Simulation summary

Task: estimate the MS-PBEl result for AgLaSb in I41md.
Answer: volume 27.3 Å³ per atom

Task: estimate the CHGNet 0.3.0 (machine-learned potential) result for Al2GaInN4 in I-4 ((001) plane strained biaxially by -1.5%).
Answer: energy relative to the unstrained cell 3.224 meV/atom and mean in-plane stress, positive in tension -2.798 GPa

Task: estimate the optPBE-vdW result for Mo4W2TaHf in P4/mmm.
Answer: density of states within about 0.2 eV of the Fermi level 0.588 states/eV per atom

Q: What does OFR2 give for RhAl2 in C2/m (remark: doubtful: it includes the strain energy of another functional's geometry)?
A: The formation energy is -0.60 eV per atom.